First-principles data

Au2GaMn in Fm-3m, #225 was studied in optPBE-vdW, where its magnetic moment equals 0.97 μB per atom.
Within PBEsol, Ag3K3Sb2 in R-3m, #166 is found to have a calculated energy band gap of 1.09 eV.
Co2GeRuSi2 in P4mm, #99 was studied in MACE-MPA-0 (machine-learned potential), where its average volume per atom equals 11.7 Å^3/atom.
Within mBEEF, CuGe(11-20) in P63/mmc, #194 (film thickness 11.3 Å) is found to have a WF of 4.75 eV.
The (110) surface of RhNiCuZn in F-43m (8.2 Å film) was studied in HSE06, where its calculated energy band gap equals 0.00 eV.
A neutral vacancy on the Al sublattice (V_Al) (site 1 of 2) in Al4La3Si6 in P-3m1, #164 (52-atom supercell) was studied in r²SCAN, where its density of states within about 0.4 eV of the Fermi energy equals 0.278 states/eV per atom.
A (001) thin film of CuHfSi4Zr (slab thickness of about 7 Å, indexed in the ordered cell, Cu atoms nearest the surface replaced with Au) was studied in HISS (remark: doubtful), where its density of states within about 0.2 eV of the Fermi energy equals 0.416 states/eV per atom.
Within vdW-DF3-opt1, RuV3(001) in Cmcm, #63 (film thickness 10.4 Å) (remark: doubtful: it includes the strain energy of another functional's geometry) is found to have an E_surf of 3.16 J/m^2.
P substituting for Ge in Zr3GeO8 in I-42m (1 in 4) was studied in PBEsol (remark: doubtful), where its total magnetization of the cell equals 0.315 μ_B and its highest spin moment of any atom equals 0.042 μ_B.
C at the O position (C_O) in dimagnesium silicate in Fd-3m, #227 (1 of 32 replaced) was studied in r2SCAN+rVV10, where its total magnetization of the cell equals 2 μ_B and its highest spin moment of any atom equals 1.027 μ_B.
Within r²SCAN, AgLa2Sr(110) in P4mm, #99 (film thickness 10.6 Å) is found to have a density of states within about 0.2 eV of the Fermi energy of 1.107 states/eV per atom.
Co4Cu2Ni in R-3m, #166 was studied in PBEsol, where its density of states within about 0.2 eV of the Fermi energy equals 0.858 states/eV per atom, its electron spin polarization in an energy window around EF equals -53.41 %, its polycrystalline shear modulus in the Voigt-Reuss-Hill approximation equals 97.43 GPa, its Hill-averaged Young's modulus equals 254.4 GPa, its stiffness matrix element C11 equals 394.3 GPa and its stiffness matrix element C12 equals 156.3 GPa.
Ga2LaPdPt in P4/nmm, #129 was studied in mBEEF, where its density of states within about 0.2 eV of the Fermi energy equals 0.649 states/eV per atom.
NPTi3 in Cmcm, #63 was studied in PET-MAD-S 1.6 (machine-learned potential), where its bulk modulus B equals 166 GPa.
BaCuLaS3(010) in P21/m, #11 (film thickness 4.1 Å) was studied in r²SCAN, where its electron affinity χ equals 2.22 eV.
Within r²SCAN, Na at the Ti position (Na_Ti) in B11 AuTi (with 12.5% sodium) is found to have a unit-cell edge length a of 3.388 Å, a unit cell dimension c of 6.003 Å, a mean dopant–neighbour distance over the 14 closest atoms of 3.038 Å and a relative variation of the volume per atom of 2.342 %.